First-principles data

- Nb3Se8I4 (space group P2/m): r2SCAN+rVV10 total magnetic moment per atom 0.00 μ_B/atom
- BaMgH₃Cl (space group Pnma, No. 62): r2SCAN0 total magnetic moment per atom 0.00 μ_B/atom
- Ba₇Sr₆Hg(O₂)₁₄ (space group P-1, No. 2): r2SCAN total magnetic moment per atom 0.00 μ_B/atom
- BiSbSe₂S (space group Pnma, No. 62): HSE06+D3 total magnetic moment per atom 0.00 μ_B/atom
- Hf₃Cu₂Ag (space group Fd-3m, No. 227): r2SCAN total magnetic moment per atom 0.00 μ_B/atom
- Rb2CaHgF6 (space group P21/m): r2SCAN total magnetic moment per atom 0.00 μ_B/atom
- PbTe₂ (space group Pnnm, No. 58): r2SCAN+rVV10 total magnetic moment per atom 0.00 μ_B/atom
- Cs₁₂Ag₅BiCuV₅Te₂₀Se₄ (space group F222, No. 22): r2SCAN+rVV10 total magnetic moment per atom 0.00 μ_B/atom